Sc2BiSe in R3m, (11-20) surface, 5.8 Å film / r²SCAN / near-Fermi-level density of states (DOS, window half-width ≈ 0.2 eV) 0.657 states/eV per atom
(010) ordered GaP0.5As0.5 surface in P21/m, t_film = 17.6 Å / HSE06 / theoretical lowest direct band-gap energy E_dir 1.380 eV; vs observed: GaP0.5As0.5 (alloy, F-43m): smallest direct gap 2.04 eV (polycrystal, 1e+17 carriers per cm³, 300 K, electroreflectance)
Y3Pt2AgIn3 in P31m, neutral point defect V_In, simulation box of 27 atoms / HSE06 / near-Fermi-level density of states (DOS, window half-width ≈ 0.4 eV) 0.444 states/eV per atom
Na2RuF6 in P-31m / r²SCAN (remark: doubtful: the run may have ended in a false, metastable or unconverged electronic or spin state) / near-Fermi-level density of states (DOS, window half-width ≈ 0.4 eV) 0.341 states/eV per atom / spin polarisation of the electronic states near the Fermi level -100 %
Eu2CN2Cl2 in C2/m / PBEsol / minimum nearest-neighbour distance 1.237 Å
CoPd2Al3 in P4/mmm, (110) surface, 8.2 Å film / N12 / near-Fermi-level density of states (DOS, window half-width ≈ 0.2 eV) 0.448 states/eV per atom / spin polarisation of the electronic states near the Fermi level -10.25 % / largest on-site spin moment 0.384 μB
MoN (molybdenum mononitride) in P63/mmc, point defect Lu_Mo (site 1 of 2), 1/16 substitution / r²SCAN / near-Fermi-level density of states (DOS, window half-width ≈ 0.4 eV) 0.383 states/eV per atom
Fe2AgS3 in Cmce, point defect Zn_Ag, 1/4 substitution / r²SCAN / near-Fermi-level density of states (DOS, window half-width ≈ 0.4 eV) 0.697 states/eV per atom
Ti4PdZn in P4/mmm / r²SCAN / cell length a 3.063 Å / c-axis length 10.22 Å / D_calc 6.289 g/cm³ / average nearest-neighbor distance 2.739 Å / average bond length from Pd to its 12 closest atoms 2.848 Å
B2 W0.5Mo0.5, neutral point defect V_Mo, simulation box of 32 atoms / r²SCAN / near-Fermi-level density of states (DOS, window half-width ≈ 0.4 eV) 0.472 states/eV per atom
InAs (indium(III) arsenide) in P42/mnm, (001)-oriented surface, t_film = 6.5 Å / MACE-MPA-0 (machine-learned potential) / specific surface energy 0.45 J/m^2; vs observed: InAs (F-43m): surface energy 0.43 J/m² (single crystal, (110) face, indentation)
Mg3FeAl9Si5 in P-62m, Cd substituting for Al (3-fold site), 1 in 18 / r²SCAN / cell length a 6.629 Å / c-axis length 7.862 Å / mean distance between the dopant and its 3 nearest neighbours 2.614 Å / relative change in volume per atom 1.508 %
Sc15Mo3N16F2 in C2, intermediate pair / r²SCAN+SOC / near-Fermi-level density of states (DOS, window half-width ≈ 0.4 eV) 0.278 states/eV per atom
(110) Ta3Ru surface in Fm-3m, t_film = 4.5 Å / TASK / E_vac − EF 4.05 eV
TaSi2 (tantalum disilicide) in P3212, point defect Ag_Ta, 1/9 substitution / HISS / near-Fermi-level density of states (DOS, window half-width ≈ 0.4 eV) 0.238 states/eV per atom
YScAu2Ga2, (11-20)-oriented slab, thickness ≈ 9 Å / HSE06 / near-Fermi-level density of states (DOS, window half-width ≈ 0.2 eV) 0.369 states/eV per atom
(010) MgHgZnS3 surface in Imm2, t_film = 8.0 Å / PET-OMat-S+D3(BJ) (machine-learned potential) / specific surface energy 0.57 J/m^2
Mg2MoPd9 in P4/mmm, neutral point defect Pd_Mo, simulation box of 48 atoms / r²SCAN / near-Fermi-level density of states (DOS, window half-width ≈ 0.4 eV) 0.801 states/eV per atom
CaYO2Cl in C2/m, Br substituting for Cl, 1 in 6 / PBEsol / substitution energy E_sub 0.35 eV
W2Ir5Pt in Amm2, neutral W vacancy (site 1 of 2), 32-atom cell / r²SCAN / near-Fermi-level density of states (DOS, window half-width ≈ 0.4 eV) 0.544 states/eV per atom
ZrNb3CN3 in P3m1 / r²SCAN+SOC (remark: doubtful: it includes the strain energy of another functional's geometry) / ΔHf -1.27 eV atom⁻¹
tetragonal copper cadmium germanium selenide, point defect Na_Ge, 1/4 substitution / PET-OMAD-S (machine-learned potential) / substitution energy E_sub 0.86 eV
Fe5Ga in C2/m / r²SCAN / minimum nearest-neighbour distance 2.433 Å
(110) Sc4Zr surface in I4/m, t_film = 15.2 Å / HSE06 / theoretical band-gap energy 0.00 eV